Calculated properties

Formula & Symmetry & Functional & Remark & Mixing energy relative to Na3WO3F3 and Li3WO3F3 in the R3 structure [meV/atom] \\
\hline
Na2LiWO3F3 & R3 & PET-MAD-S 1.6 (machine-learned potential) & doubtful: the cell and its end members may not have kept one structure & 7.600 \\